Simulation summary

DD-RSH-CAM run on Bi2CsF7 (Cmmm), +1.5% uniaxial strain along [001], other dimensions held finished: theoretical min. direct gap = 7.126 eV
PBEsol run on GaAl2B2P5 (Cm), +4.5% uniaxial strain along [010] finished: lowest optical phonon frequency at Γ (imaginary shown as negative) = 102.6 1/cm
LAK run on MgCd5S4Te2 (Cm) (remark: doubtful: it includes the strain energy of another functional's geometry) finished: E_form = -0.9 eV/atom
PBEsol run on ordered ZnS0.2Te0.8 (Imm2) finished: directionally averaged hole effective mass (harmonic mean) = 0.359 m₀, GH = 25.69 GPa, aggregate Young's modulus Y (VRH) = 66.51 GPa, ν (Hill average) = 0.294, polycrystalline longitudinal elastic wave velocity vl = 3.982 km s⁻¹
SevenNet-0 (machine-learned potential) run on CdScLaMg (F-43m), -1% uniaxial strain along [100] finished: E(ε) − E(0) = 0.307 meV per atom, σ_uniaxial (tensile > 0) = -0.361 GPa
r2SCAN run on ZrHf3O2S2 (P3m1) finished: theoretical bandgap energy = 0.0 eV
WC run on SnNiAgSc (F-43m) finished: E_form = -0.4 eV/atom
GFN1-xTB (tight binding) run on AlGa4P4Sb (Imm2), -3% biaxial strain in the (001) plane (remark: without LO-TO splitting) finished: ω_max(Γ) = 444 1/cm